{"compound": "diamond cubic Si", "system": "(Pt(Si)–Li(i)) defect complex, charge -1, spin 1, about Cs symmetry, nucleus: Si with 4 Si at 2.35 to 2.37 Å, 3.72 Å from the atom with the most spin, mean of 2 alike", "method": "HSE06 hybrid DFT", "remark": "the ground state is unsure; sensitive to the k-mesh; rough, as it's sensitive to the k-mesh; the isotropic part lacks core polarization", "²⁹Si principal hyperfine coupling constant (smallest in magnitude) [MHz]": -15.1, "²⁹Si A-tensor principal component of second-largest magnitude [MHz]": -16.0, "²⁹Si principal hyperfine coupling constant of largest magnitude [MHz]": -20.8}
{"compound": "3C-CSi", "system": "Zn(Si) defect, 3C polytype, charge +1, spin 3/2, about Td symmetry, nucleus: Si with 4 C at 1.88 to 1.89 Å, 3.59 Å from the atom with the most spin, mean of 6 alike", "method": "HSE06 hybrid DFT", "remark": "the isotropic part lacks core polarization", "²⁹Si principal hyperfine coupling constant (smallest in magnitude) [MHz]": 0.37, "²⁹Si A-tensor principal component of second-largest magnitude [MHz]": 0.68, "²⁹Si principal hyperfine coupling constant of largest magnitude [MHz]": 0.77}
{"compound": "sinoite (N2OSi2)", "system": "(N(O)–O(N)) defect complex, charge -1, spin 1/2, about C1 symmetry, nucleus: Si with 1 O at 1.61 Å and 2 N at 1.75 Å, with the most spin", "method": "HSE06 hybrid DFT", "remark": "this charge is never the stable one; the isotropic part lacks core polarization", "²⁹Si principal hyperfine coupling constant (smallest in magnitude) [MHz]": -895, "²⁹Si A-tensor principal component of second-largest magnitude [MHz]": -896, "²⁹Si principal hyperfine coupling constant of largest magnitude [MHz]": -1075}
{"compound": "α-quartz SiO2", "space_group": "P3221", "system": "S on O's site next to interstitial Na, charge 0, spin 1/2, about C1 symmetry, nucleus: Si with 4 O at 1.59 to 1.62 Å, 3.14 Å from the atom with the most spin", "method": "HSE06 hybrid DFT", "remark": "the isotropic part lacks core polarization", "²⁹Si principal hyperfine coupling constant (smallest in magnitude) [MHz]": -42.4, "²⁹Si A-tensor principal component of second-largest magnitude [MHz]": -42.6, "²⁹Si principal hyperfine coupling constant of largest magnitude [MHz]": -50.8}
{"compound": "zircon-type HfO4Si", "system": "(Y(Hf)–V(O)) defect complex, charge 0, spin 1/2, about Cs symmetry, nucleus: Si with 3 O at 1.61 to 1.62 Å, with the most spin", "method": "HSE06 hybrid DFT", "remark": "this charge is never the stable one; the isotropic part lacks core polarization", "²⁹Si principal hyperfine coupling constant (smallest in magnitude) [MHz]": -509, "²⁹Si A-tensor principal component of second-largest magnitude [MHz]": -511, "²⁹Si principal hyperfine coupling constant of largest magnitude [MHz]": -642}